t-ZrO2, interstitial B atom by r2SCAN → shortest B–O separation, defect charge +3 1.48 Å
amorphous multicomponent oxide with In, Ga and Zn cations in a mole ratio of 2:3:1, Ga atom (neighbours O at 1.80, 1.85, 1.89 and 1.89 Å; nearest metal Ga at 2.91 Å; 2.92 Å from the defect) at interstitial H (charge +1; as a hydroxyl; nearest metals Ga at 2.6 Å, Zn at 2.6 Å, Ga at 2.6 Å, Ga at 2.9 Å and Ga at 3.3 Å) by HSE06 ΔSCF on r²SCAN geometries (remark: not checked against measurements; a learned potential made the glass; without the cell's charged background, about 0.2 eV higher per unit of positive charge) → EB(Ga 2p) − ⟨EB(Ga 2p, defect-free film)⟩ 0.55 eV
amorphous InGaZnO4, O atom (bonded to 1 In, 1 Ga and 1 Zn; 2.75 Å from the defect) at an O vacancy holding one H (charge -1; as H on metal; the missing O was bonded to 2 Ga and 1 Zn; nearest metals Zn at 1.6 Å, Ga at 1.8 Å, Ga at 1.9 Å, Zn at 3.2 Å and In at 3.3 Å) by HSE06 on r²SCAN geometries (remark: such values missed their lab check; a learned potential made the glass; it may ionize in a larger cell; metals trap two of the electrons, and in HSE06 such forms are almost never as stable as charge +1) → ¹⁷O quadrupolar coupling constant C_Q 4.84 MHz
C2H2_ads → CHC_ads + H_ads on aluminum-terminated Al3Ti(110) by r²SCAN+rVV10//rev-vdW-DF2 (remark: the same calculation in rev-vdW-DF2 missed its lab check) → activation energy (Ea) relative to the adsorbed reactant state 1.06 eV, transition-state energy referenced to the vapor-phase reactant -1.35 eV
CH3 adsorbed on Si-terminated HfSi(210) (axes b < c < a) by rev-vdW-DF2 → smallest bond length between C of the adsorbate and Si of the surface 2.04 Å, smallest bond length between C of the adsorbate and Hf of the surface 2.69 Å, smallest bond length between H of the adsorbate and Hf of the surface 2.25 Å, max. C-H bond length (adsorbate) 1.13 Å
bare Ru(0001) surface relative to amorphous SiO2 with 4.1 OH nm⁻², initial uptake of bis(cyclopentadienyl)ruthenium after the inhibitor butylphosphonic acid (100 Pa; a layer with a one-molecule gap in each cell wherever it stays), precursor at 10 Pa by transition-state theory on r²SCAN+rVV10 (no better than guessing on published processes) (remark: this method missed its lab check on sticking probabilities; first steps on ideal surfaces, not a film's selectivity; one patch of a glass that a learned potential made; the slab has a lower form; this approach missed its lab check on selectivity; uptake on Ru(0001) is rough) → log10 of the uptake rate ratio of Ru(0001) to SiO2 at 150 °C -0.4, log10 of the uptake rate ratio of Ru(0001) to SiO2 at 250 °C -0.2
Ru(0001), with a full layer of H in fcc hollows, Ta atom (in C10H31N5Ta, which has no bond to the surface; bonded to 5 N) of reacted Ta(NMe2)5 (turned into C10H31N5Ta (with H from the slab, with no bond to the surface)), coverage 0.99 per nm² by PBEsol ΔSCF on r²SCAN+rVV10 geometries (remark: its lab check passed, but had no case like this; its calibration, in a metal, may not carry over; other products may be lower; the hole is probably overscreened in this small cell; a charge-transfer final state, so the main line may lie higher; less sure for a transition metal in a compound) → Ta 4f7/2 binding energy (referenced to the Fermi level, calibrated to one measured line) 24.68 eV
α-quartz SiO2 (P3221), As on O's site, net spin 1 μB at charge +2 and 0 μB at charge +1, in a metastable form at charge +2 by r2SCAN (remark: the spin is unsure; a lower state was found; from an extrapolated curve; such values missed their lab check) → Franck–Condon shift dFC in charge state +2, from the geometry of charge state +1 1.18 eV, Huang–Rhys factor on the q = +2 potential energy surface, starting from the q = +1 structure 51